DFT results

Formula & Space group & System & Functional & Result \\
\hline
Ba$_{2}$OsH$_{6}$ & Fm-3m & - & WC & lowest optical phonon at the zone centre (negative if imaginary) 100.7 cm⁻¹ \\
CdPb$_{3}$Sn$_{2}$S$_{6}$ & Pm & at a pressure of 1.5 GPa & PBEsol & lowest optical phonon at the zone centre (negative if imaginary) 24.32 cm⁻¹ \\
SrZnO$_{2}$ (strontium zinc oxide) & R-3m & - & PBEsol & lowest optical phonon at the zone centre (negative if imaginary) 117.5 cm⁻¹ \\
BaZnLa2O5 & Immm & - & PBEsol & lowest optical phonon at the zone centre (negative if imaginary) -107.4 cm⁻¹; mean electronic relative permittivity 4.855; long-wavelength refractive index (mean over directions) 2.204 \\